Simulation summary

Al6SmSr (P-6m2), interstitial H atom (H_{i}); r2SCAN (remark: 4f moments left out); binding energy of one added H atom: 0.15 eV; volume that one added H atom takes up: -1.4 Å³; change of the cell's net moment with one H atom added: 0.00 μB
CaLaPd6 (P4/mmm), interstitial H; BEEF-vdW; binding energy of one added H atom: 0.20 eV; volume that one added H atom takes up: 3.5 Å³; change of the cell's net moment with one H atom added: 0.00 μB
Ni2ThTb2 (C2/m), interstitial H atom (H_{i}); r2SCAN (remark: 4f moments left out); binding energy of one added H atom: 0.75 eV; volume that one added H atom takes up: 0.6 Å³; change of the cell's net moment with one H atom added: 0.00 μB
SrCaAl4 (F-43m), interstitial H; r2SCAN; binding energy of one added H atom: -0.03 eV; volume that one added H atom takes up: 3.1 Å³; change of the cell's net moment with one H atom added: 0.00 μB
CdPd2Y2 (P4/mbm), interstitial H atom (H_{i}); BEEF-vdW; binding energy of one added H atom: -0.07 eV; volume that one added H atom takes up: 2.9 Å³; change of the cell's net moment with one H atom added: 0.00 μB
Pd6B (C2/c), interstitial H atom (H_{i}); r2SCAN; binding energy of one added H atom: 0.16 eV; volume that one added H atom takes up: 3.7 Å³; change of the cell's net moment with one H atom added: 0.00 μB
Ga2NiLu (Cmcm), interstitial H atom (H_{i}); r2SCAN; binding energy of one added H atom: 0.01 eV; volume that one added H atom takes up: 2.0 Å³; change of the cell's net moment with one H atom added: 0.00 μB
NiAl3 (Pnma), interstitial H; r2SCAN; binding energy of one added H atom: -0.65 eV; volume that one added H atom takes up: 4.4 Å³; change of the cell's net moment with one H atom added: 0.00 μB
OsThSi3 (I4mm), interstitial H atom (H_{i}); r2SCAN; binding energy of one added H atom: -0.60 eV; volume that one added H atom takes up: 2.3 Å³; change of the cell's net moment with one H atom added: 0.00 μB
Pd8Ba3 (P-4m2), interstitial H atom (H_{i}); r2SCAN; binding energy of one added H atom: 0.59 eV; volume that one added H atom takes up: 7.8 Å³; change of the cell's net moment with one H atom added: 0.00 μB
Ni3Ca (R-3m), interstitial H atom (H_{i}); r2SCAN; binding energy of one added H atom: 0.43 eV; volume that one added H atom takes up: 3.4 Å³; change of the cell's net moment with one H atom added: -0.28 μB
Al4AcBa (P6/mmm), interstitial H atom (H_{i}); r2SCAN; binding energy of one added H atom: 0.52 eV; volume that one added H atom takes up: -2.7 Å³; change of the cell's net moment with one H atom added: 0.00 μB
LaCuAl3 (I4mm), interstitial H; r2SCAN; binding energy of one added H atom: -0.11 eV; volume that one added H atom takes up: 1.8 Å³; change of the cell's net moment with one H atom added: 0.00 μB
Pd3Ca (Pm-3m), interstitial H atom (H_{i}); r2SCAN; binding energy of one added H atom: 0.58 eV; volume that one added H atom takes up: 1.9 Å³; change of the cell's net moment with one H atom added: 0.00 μB
ZrGa2 (Cmmm), interstitial H; r2SCAN; binding energy of one added H atom: -0.31 eV; volume that one added H atom takes up: 3.2 Å³; change of the cell's net moment with one H atom added: 0.00 μB
Ni2Gd (Fd-3m), interstitial H atom (H_{i}); r2SCAN; binding energy of one added H atom: 0.15 eV; volume that one added H atom takes up: 4.7 Å³; change of the cell's net moment with one H atom added: 0.32 μB
TlPd2Dy5 (I4/mcm), interstitial H atom (H_{i}); r2SCAN (remark: 4f moments left out); binding energy of one added H atom: 1.24 eV; volume that one added H atom takes up: 0.1 Å³; change of the cell's net moment with one H atom added: -1.36 μB
Pd7Y3Ca3 (R3), interstitial H atom (H_{i}); r2SCAN; binding energy of one added H atom: 0.31 eV; volume that one added H atom takes up: 3.5 Å³; change of the cell's net moment with one H atom added: 0.00 μB
Pd5Y2Ca3 (P4/mmm), interstitial H atom (H_{i}); r2SCAN; binding energy of one added H atom: 0.54 eV; volume that one added H atom takes up: 2.7 Å³; change of the cell's net moment with one H atom added: 0.00 μB
Al2Th (P6/mmm), interstitial H atom (H_{i}); r2SCAN; binding energy of one added H atom: 0.14 eV; volume that one added H atom takes up: -0.2 Å³; change of the cell's net moment with one H atom added: 0.00 μB
Al4CoLa (Pmma), interstitial H atom (H_{i}); r2SCAN; binding energy of one added H atom: -0.27 eV; volume that one added H atom takes up: 2.3 Å³; change of the cell's net moment with one H atom added: 0.00 μB
Zr2MgN3 (Immm), interstitial H atom (H_{i}); r2SCAN; binding energy of one added H atom: -1.46 eV; volume that one added H atom takes up: 4.5 Å³; change of the cell's net moment with one H atom added: 0.00 μB
Ni2HfSi2 (I4/mmm), interstitial H atom (H_{i}); PBEsol; binding energy of one added H atom: -0.53 eV; volume that one added H atom takes up: 2.4 Å³; change of the cell's net moment with one H atom added: 0.00 μB
Al2Cu7Ca3 (R-3m), interstitial H atom (H_{i}); r2SCAN; binding energy of one added H atom: 0.16 eV; volume that one added H atom takes up: 3.3 Å³; change of the cell's net moment with one H atom added: 0.00 μB